* isolated neutral Ar–Cs atom pair, lowest electronic state found, positive if the Cs end is positive: scalar-relativistic r²SCAN dipole moment (3.25 Å apart) -1.54 D, dipole moment (3.5 Å apart) -1.48 D, dipole moment (3.75 Å apart) -1.32 D
* single-layer MoS<sub>2</sub> with 5.7 adsorbed H atoms per nm², 1.40 nm² cell: r²SCAN+rVV10 (remark: this coverage is unstable against its neighbours, or a lower structure was missed) number of broken back bonds in the cell 0.0
* Si(001)-(2×1) surface terminated with hydrogen except at the reaction site, band of the Ge-H stretch of GeH bonded to Ge and two Si (one mode per cell) at the reacting site after the step SiH4(g) → SiH3* + H* (at the two atoms of one dimer (bare Ge and bare Ge)), 2.4 nm² cell: rev-vdW-DF2 (remark: the product may have lower forms) harmonic wavenumber 1974 cm-1
* (101) face of alpha-cristobalite SiO<sub>2</sub> carrying 4.9 hydroxyls per square nanometre as single silanols, Hf atom (in C12H15HfS; bonded to 10 C and S, and to O of the surface) of the adsorbed product of the step O-Hf(MeCp)2(OMe)* + H2S → O-Hf(MeCp)2(SH)* + MeOH (earlier: Hf(MeCp)2Me(OMe) binds at O-H and loses Me as CH4), coverage 0.61 per nm²: r²SCAN+rVV10 (remark: the product may have lower forms) shortest bond length Hf-C 2.46 Å, longest bond length Hf-C 2.61 Å, bond length Hf-S 2.52 Å, bond length Hf-O (to the surface) 1.99 Å, height above the adsorbate-free surface's top heavy atom 2.1 Å